First-principles data

DFT-PBEsol predicts that the band of the torsion of OH bonded to Si (mixed with the torsion of OH bonded to B; one mode per cell) at the reacting site before the step B-O-H* + HfCl4 → B-O-HfCl3* + HCl (earlier: BCl3 binds at O-H and loses Cl as HCl, then H2O replaces the grafted group's Cl with OH, releasing HCl (twice)) on α-cristobalite SiO₂(101) slab bearing 4.9 single silanols (≡Si-OH) per square nanometer of surface (supercell cross-section 1.6 nm²) (remark: not checked against measurements; rough, from few k-points) has an infrared band strength per cell, summed over the two in-plane axes of 73 km/mol.

r2SCAN molecular dynamics predicts that one impact of a neutral 8 eV He atom on clean (100) surface of tungsten (incidence ⊥ surface, two top-layer W atoms 1.29 and 1.64 Å off the incident axis, slab T = 0 K, depth from the top host atom (+ below, − above)) (remark: one trajectory, not a mean) has a projectile depth after 0.7 fs of -3.27 Å, a projectile depth after 4 fs of -2.62 Å, a projectile depth after 7.4 fs of -1.97 Å, a projectile depth after 10.9 fs of -1.33 Å, a projectile depth after 14.9 fs of -0.70 Å and a projectile depth after 20.6 fs of -0.25 Å.

rev-vdW-DF2 predicts that HCOO on Mo(321) with 6.3 preadsorbed Br atoms per nm² (cell cross-section 1.11 nm^2) has a net QTAIM charge on the adsorbate of -0.69 e, a ΔΦ (after minus before adsorption) of -0.17 eV and a highest harmonic vibrational frequency of the adsorbate of 2983 cm⁻¹.

PBEsol on r2SCAN geometries gives Au migration by the vacancy mechanism in PtAl2 in Fm-3m (on Al's site, paired with a vacancy of Al) (remark: the same calculation in r2SCAN missed its lab check; an upper bound) a diffusion activation energy at constant vacancy concentration of 0.81 eV.

HISS + one-dimensional multiphonon theory with HSE06 coupling predicts that In on P's site in zinc-blende InP in F-43m (net spin 2 μB at charge +2 and 3 μB at charge +1) (remark: the spin is unsure; such values missed their lab check badly, and real capture can be far faster) has a direct NMP hole capture cross section, 300 K, charge state +1 of 6.6e-15 cm².

optB88-vdW on rev-vdW-DF2 geometries predicts that an ordered monolayer of the aminosilane C22H49NSi (O-H* + R-SiMe2(NMe2) → O-SiMe2R* + HNMe2, R = octadecyl) on Si(111), with one OH on each top Si atom (remark: not checked against measurements; a small difference, which magnifies errors) has a differential reaction energy per molecule from 2.23 to 2.61 molecules/nm² (negative = favorable) of -3.2 eV and a differential reaction energy per molecule from 2.61 to 3.13 molecules/nm² (negative = favorable) of -0.7 eV.

DFT-PBEsol gives diffusion of the pair of substitutional Cu and a vacancy on Si sites along the Σ11 (113)[1-10] symmetric tilt grain boundary in fluorite CoSi2 (remark: not checked against measurements; a lower path may exist) an E_m along [332̄] of 2.47 eV.

DFT-PBEsol predicts that C diffusion along the Σ7 (21-30)[0001] symmetric tilt grain boundary in hcp Ru (remark: the same calculation in r2SCAN missed its lab check) has an E_m of interstitial C along [0001] of 0.79 eV and an E_m of interstitial C along [45̄10] of 1.94 eV.

DFT (r2SCAN) predicts that the near-interfacial B_Si defect with H incorporated in HfO₂-on-Si(001) (distance from interface 1 3.1 Å, within Si, upper (001) face adjoining HfO₂) (remark: one site in one model; the passivant doesn't stay bonded at the defect; its depth differs with its charge; not checked against measurements) has an energy required to remove H as a free atom with E_F at the top of the Si valence band of 2.48 eV, a dissociation energy to release a free H atom with the Fermi level at midgap of Si (positive if bound) of 2.10 eV and an E_bind (isolated H atom reference, E_F = E_CBM(Si), > 0 if bound) of 1.72 eV.

ωB97X-D3(BJ) gives the gas-phase protolysis Mo((CH3)3CN)2(N(CH3)2)2 + HI → Mo((CH3)3CN)2(N(CH3)2)I + HN(CH3)2 a d(Mo–I) of the new bond in the first product of 2.64 Å, a Mayer's bond order for the new molybdenum-iodine bond in the first-listed product of 0.97, a Hirshfeld charge of Mo in the first product of 0.66 e, an interatomic distance R(H-N) of the newly created bond in the second product of 1.01 Å and a MBO of the newly formed H–N bond in product 2 of 0.98.

rev-vdW-DF2 predicts that HSiMe3 adsorbed on clean Al(111) (molecularly adsorbed at 0.91 per nm²) (remark: the same calculation in r2SCAN+rVV10 missed its lab check) has a ΔE_ads (negative means binding) of -0.41 eV.

HSE06 on r2SCAN geometries gives an O atom (bonded to 3 Ga; 3.04 Å from the defect) at an O vacancy holding one H (charge -1; as H on metal; the missing O was bonded to 1 In and 2 Ga; nearest metals Ga at 1.6 Å, In at 1.7 Å, Ga at 2.2 Å, Ga at 3.3 Å and In at 3.4 Å) in amorphous In-Ga-O with In:Ga = 1:5 (remark: such values missed their lab check; a learned potential made the glass; metals trap two of the electrons, and in HSE06 such forms are almost never as stable as charge +1; includes a lasting rearrangement of the glass) a ¹⁷O quadrupolar coupling constant C_Q of 5.56 MHz.

DD-r2SCAN gives C on O's site next to La on Hf's site in HfZrO4 in Pc (an ordered alloy, in its lowest form at each charge) (remark: the pair may not be bound; its two charges lie on unlike sites or axes; not checked against measurements) a (−3/−1) transition level above the valence band of 4.15 eV, a pressure coefficient of the energy separation from the VBM up to the (-1/-3) level of 25 meV/GPa and a pressure coefficient of the (-1/-3) transition level relative to the conduction band, as depth below the CBM of -11 meV/GPa.

G0W0@ωB97X-D3(BJ)//ωB97X-D3(BJ) gives gaseous NEt2 (name: diethylaminyl radical) (remark: not checked against measurements) a binding energy of occupied level 7, counted from the highest, with levels of like energy grouped of 13.9 eV, a binding energy of occupied level 8, counted from the highest, with levels of like energy grouped of 14.6 eV, a binding energy of occupied level 9, counted from the highest, with levels of like energy grouped of 15.3 eV, a binding energy of occupied level 10, counted from the highest, with levels of like energy grouped of 16.0 eV, a binding energy of occupied level 11, counted from the highest, with levels of like energy grouped of 16.1 eV and a binding energy of occupied level 12, counted from the highest, with levels of like energy grouped of 16.6 eV.

DD-PBE0 on HSE06 geometries gives the V_{N}–Si_{B} center in h-boron nitride (at the measured lattice, charge +1, spin 1/2, about C2 symmetry, nucleus: Si with 2 N at 1.71 Å, part of the defect, 2.21 Å from the atom with the most spin) a Voronoi spin population of the atom of 0.168 electrons.

r2SCAN + transition-state theory with a kT/h prefactor predicts that a threefold-coordinated Ga atom with one dangling bond and three N neighbours, near the interface between SiO₂ and the polar faces of Al₀.₂₅Ga₀.₇₅N (0.6 Å into the Al0.25Ga0.75N from interface 1, the metal face, (0001), of Al0.25Ga0.75N against SiO2, total charge 0, reaction: among the atoms of Ga• + H2O, a step that breaks Ga-O and O-H and forms Al-O, Ga-H, Ga-O and Ga-O) (remark: one path at one site in one model; a more direct path may be much lower; may include a change elsewhere in the stack; the reactants have a lower arrangement; not checked against measurements) has a log10(k_forward [s⁻¹]), ZPE included, at 125 °C of -4.3 and a log10(k_forward [s⁻¹]), ZPE included, at 400 °C of 2.9.